Zn2Al7 (P-31m) by DFT (PBEsol) (remark: doubtful) => resistivity at 300 K 3.9 μΩ cm
rocksaline MgMoN₂, (0001) plane strained biaxially by +2% by DFT (PBEsol) => strain normal to the (0001) plane -0.652 %
intermetallic BaRhAu₂ (R3̄m, #166), in the BaRhCu₂ lattice by HSE03+SOC => density of states within about 0.2 eV of the Fermi level 0.541 states/eV per atom, mean Fermi velocity 4.746 10⁵ m/s
SrGaB₂O₆ (R3̄, #148), (0001) plane strained biaxially by -0.5% by DFT (PBEsol) => lowest optical phonon at the zone centre (negative if imaginary) 121.9 cm⁻¹
delafossite AgAlO2 (R-3m) by r2SCAN+D4 => calculated smallest direct gap 3.376 eV
Al₅AsSb₄ (R3m, #160) by PET-MAD-S 1.6 (machine-learned potential) => shear modulus (Hill average) 28.84 GPa, Young's modulus (Hill average) 73.34 GPa, elastic constant C11 95.94 GPa, elastic constant C12 34.11 GPa, elastic constant C13 28.35 GPa, elastic constant C33 108.7 GPa
tungsten titanium vanadium carbide W₃TiV₂C₆ (P3m1, #156) by DFT (PBEsol) => bulk modulus 344 GPa
Hf₂SnSe₄Te₂ (P3m1, #156) by rVV10 => density of states within about 0.2 eV of the Fermi level 0.234 states/eV per atom, shear modulus (Hill average) 14.64 GPa, Young's modulus (Hill average) 37.97 GPa, elastic constant C11 81.84 GPa, elastic constant C12 25.47 GPa, elastic constant C13 12.85 GPa
intermetallic Nb₈Ta₃W (C2/m, #12) by DFT (PBEsol) => bulk modulus 198 GPa
Ga₂S₂Se (Cc, #9), (001) plane strained biaxially by -1% by hybrid DFT (HSE06) => calculated band gap 2.79 eV
intermetallic HfTi₅W₂Zn₄ (I4/mmm, #139) by PET-OMat-S (machine-learned potential) => volume 16.3 Å³ per atom
cesium rubidium telluride CsRb₃Te₂ (P4̄m2, #115) by SevenNet-l3i5 (machine-learned potential) => volume 54.9 Å³ per atom
Y2ScNiCu2Al3 (Amm2) by vdW-DF3-opt2 => density of states within about 0.2 eV of the Fermi level 0.799 states/eV per atom
indium gallium bismuth sulfide InGaBi₂S₂ (Cm, #8) by r2SCAN+D4 => hole mass (harmonic mean over directions) 0.221 m_e
titanium cobalt germanide TiCoGe (P6₃/mmc, #194) by DFT (PBEsol) => calculated band gap 0.00 eV
intermetallic WMoRu₂ (P4/mmm, #123) by PET-OMat-S (machine-learned potential) => elastic constant C44 145.8 GPa, Poisson's ratio (Hill average) 0.320, longitudinal speed of sound in a polycrystal 5.627 km/s, transverse speed of sound in a polycrystal 2.896 km/s, elastic Debye temperature 392.2 K